Calculated properties

Calculations on the transition state of the gas-phase protolysis Co(EtCp)2 + HCOOH → Co(EtCp)(HCOO) + EtCpH (doublet path; EtCpH: 1-ethylcyclopentadiene) with ωB97X-D3(BJ) yield a d(H–C) of the forming bond of 1.44 Å and a Mayer bond order of the forming H-C bond of 0.44.
With rev-vdW-DF2, we obtain for the band of the O-H stretch of weakly hydrogen-bonded OH bonded to Si (the higher in wavenumber of 2 such; one mode per cell) at the reacting site before the step O-HfI3* + H2O → O-HfI2(OH)* + HI (earlier: HfI4 binds at O-H and loses I as HI) on α-cristobalite SiO2(101) with 4.9 single silanols per nm² (1.6 nm² cell) an average interatomic distance in the bonds that stretch of 0.974 Å.